compound & space group & case & functional & remark & computed bandgap [eV] \\
\hline
CsRb2Ir3S6 & Cm, #8 & under biaxial strain of +1% in the (001) plane & HSE06 hybrid DFT & - & 2.31 \\
K2RhO2F & P-3m1, #164 & - & r2SCAN meta-GGA & - & 1.69 \\
GaBNAs & P-6m2, #187 & under biaxial strain of +1% in the (0001) plane & rev-vdW-DF2 & doubtful: the gap is so narrow that the bands may be crossed or inverted & 0.12 \\
YNiHgGe2 & I-4m2, #119 & under biaxial strain of +0.75% in the (001) plane & HISS & - & 0.00 \\